transition-state theory on r2SCAN+rVV10 predicts that the reaction RuO4 → RuO3* + O* at a full inhibitor layer of trimethylamine (bound by NMe3 → C3H8N* + ½ H2; 3.2 per nm²) on clean Ru(0001) (1.57 nm² supercell, gas pressure 10 Pa) (remark: not checked against measurements; from a constrained structure, not a true saddle; with estimated vibrations) has a log10 of the site-normalized net reaction rate in s⁻¹ at 150 °C, with competing channels neglected of 4.3, a log10 of the site-normalized net reaction rate in s⁻¹ at 250 °C, with competing channels neglected of 4.2 and a log10 of the site-normalized net reaction rate in s⁻¹ at 350 °C, with competing channels neglected of 4.2.

transition-state theory on HSE06-D3(BJ)//r2SCAN+rVV10 gives the reaction Mo(C6H6)2 → Mo(C6H6)* + C6H6 on a-Si₃N₄ slab terminated by NH₂ (4.3 nm⁻²) and NH (4.3 nm⁻²) (1.16 nm² supercell, gas pressure 10 Pa) (remark: r2SCAN+rVV10 missed its lab check on sticking probabilities; a lower path may exist; a structure isn't fully relaxed; its edge-sharing tetrahedra may be unusually reactive; one patch of a glass that a learned potential made; the saddle may be that of another motion; the slab has a lower form) a log10 of the site-normalized net reaction rate in s⁻¹ at 150 °C, with competing channels neglected of -14.0, a log10 of the site-normalized net reaction rate in s⁻¹ at 250 °C, with competing channels neglected of -11.4, a log10 of the site-normalized net reaction rate in s⁻¹ at 350 °C, with competing channels neglected of -9.6 and a log10 of the site-normalized net reaction rate in s⁻¹ at 450 °C, with competing channels neglected of -8.3.

transition-state theory on r2SCAN+rVV10 gives the reaction O-H* + WCl5 → O-WCl4* + HCl on a-SiO₂ with an OH site density of 4.1 sites/nm² (1.45 nm² supercell, gas pressure 10 Pa) (remark: this method missed its lab check on sticking probabilities; a lower path may exist; one patch of a glass that a learned potential made; the saddle may be that of another motion; the slab has a lower form) a log10 of the site-normalized net reaction rate in s⁻¹ at 150 °C, with competing channels neglected of 4.1, a log10 of the site-normalized net reaction rate in s⁻¹ at 250 °C, with competing channels neglected of 4.0, a log10 of the site-normalized net reaction rate in s⁻¹ at 350 °C, with competing channels neglected of 3.6 and a log10 of the site-normalized net reaction rate in s⁻¹ at 450 °C, with competing channels neglected of 3.2.

transition-state theory on rev-vdW-DF2//r2SCAN+rVV10 predicts that the reaction O-H* + Ru(C6H6)(chd) → O-Ru(C6H6)(chd·H)* (Ru(C6H6)(chd) = (benzene)(1,3-cyclohexadiene)ruthenium) on a-Al₂O₃ with an OH site density of 7.2 sites/nm² (1.11 nm² supercell, gas pressure 10 Pa) (remark: this method missed its lab check on sticking probabilities; a lower path may exist; includes a surface proton's move; one patch of a glass that a learned potential made; other bonds change too; the product can fall back, so it assumes a further step that takes 1 s; the slab has a lower form) has a log10 of the site-normalized net reaction rate in s⁻¹ at 150 °C, with competing channels neglected of -8.9, a log10 of the site-normalized net reaction rate in s⁻¹ at 250 °C, with competing channels neglected of -10.1, a log10 of the site-normalized net reaction rate in s⁻¹ at 350 °C, with competing channels neglected of -10.9 and a log10 of the site-normalized net reaction rate in s⁻¹ at 450 °C, with competing channels neglected of -11.5.

transition-state theory on HSE06-D3(BJ)//r2SCAN+rVV10 predicts that the reaction O-H* + HfCl4 → O-HfCl3* + HCl at a full inhibitor layer of acetylacetone (enol) (bound by Hacac + OH* → C5H7O2* + H2O; 3.3 per nm²) on a-HfO₂ with an OH site density of 6.7 sites/nm² (1.19 nm² supercell, gas pressure 10 Pa) (remark: not checked against measurements; from a constrained structure, not a true saddle; one patch of a glass that a learned potential made; the top may be a constrained point on the way into the layer; with estimated vibrations) has a log10 of the site-normalized net reaction rate in s⁻¹ at 150 °C, with competing channels neglected of -0.6, a log10 of the site-normalized net reaction rate in s⁻¹ at 250 °C, with competing channels neglected of -0.8 and a log10 of the site-normalized net reaction rate in s⁻¹ at 350 °C, with competing channels neglected of -0.9.

transition-state theory on optB88-vdW//r2SCAN+rVV10 gives the reaction pyridine → C5H4N* + H* (by C-H scission) on TiN(111), with a full layer of O in the places of the next N, and H on one O in three (0.93 nm² cell, gas at 10 Pa) (remark: r2SCAN+rVV10 missed its lab check on sticking probabilities; from a constrained structure, not a true saddle; with estimated vibrations) a log10 of the site-normalized net reaction rate in s⁻¹ at 150 °C, with competing channels neglected of -34.0, a log10 of the site-normalized net reaction rate in s⁻¹ at 250 °C, with competing channels neglected of -27.5, a log10 of the site-normalized net reaction rate in s⁻¹ at 350 °C, with competing channels neglected of -23.1 and a log10 of the site-normalized net reaction rate in s⁻¹ at 450 °C, with competing channels neglected of -20.3.

transition-state theory on rev-vdW-DF2//r2SCAN+rVV10 predicts that the reaction Hf(NEtMe)4 → C12H31HfN4* + H* (by C-H scission; Hf(NEtMe)4 = tetrakis(ethylmethylamido)hafnium) at a full inhibitor layer of butanal (bound by butanal → C4H7O* + ½ H2; 4.0 per nm²) on clean W(110) (1.48 nm² supercell, gas pressure 10 Pa) (remark: not checked against measurements; an unconfirmed saddle; assumes that the H is carried off; with estimated vibrations) has a log10 of the site-normalized net reaction rate in s⁻¹ at 150 °C, with competing channels neglected of -23.8, a log10 of the site-normalized net reaction rate in s⁻¹ at 250 °C, with competing channels neglected of -20.6 and a log10 of the site-normalized net reaction rate in s⁻¹ at 350 °C, with competing channels neglected of -18.5.

transition-state theory on rev-vdW-DF2//r2SCAN+rVV10 predicts that the reaction ZnEt2 → ZnEt* + Et* (ZnEt2 = diethylzinc) on bare Mo(110) (1.12 nm² cell, gas at 10 Pa) (remark: this method missed its lab check on sticking probabilities; the saddle may be that of another motion) has a log10 of the site-normalized net reaction rate in s⁻¹ at 150 °C, with competing channels neglected of 4.4, a log10 of the site-normalized net reaction rate in s⁻¹ at 250 °C, with competing channels neglected of 4.3, a log10 of the site-normalized net reaction rate in s⁻¹ at 350 °C, with competing channels neglected of 4.3 and a log10 of the site-normalized net reaction rate in s⁻¹ at 450 °C, with competing channels neglected of 3.5.

transition-state theory on rev-vdW-DF2//r2SCAN+rVV10 gives the reaction Ru(tmm)(CO)3 → Ru(tmm)(CO)2* + CO* (Ru(tmm)(CO)3 = tricarbonyl(trimethylenemethane)ruthenium) at a full inhibitor layer of ethanol (bound by EtOH → C2H5O* + ½ H2; 4.7 per nm²), less one molecule per cell, on clean Cu(111) (1.48 nm² supercell, gas pressure 10 Pa) (remark: not checked against measurements; from a constrained structure, not a true saddle; the inhibitors move aside, over an unknown barrier; the product can fall back, so it assumes a further step that takes 1 s; the top may be a constrained point on the way into the layer; with estimated vibrations) a log10 of the site-normalized net reaction rate in s⁻¹ at 150 °C, with competing channels neglected of -13.0, a log10 of the site-normalized net reaction rate in s⁻¹ at 250 °C, with competing channels neglected of -13.1 and a log10 of the site-normalized net reaction rate in s⁻¹ at 350 °C, with competing channels neglected of -13.1.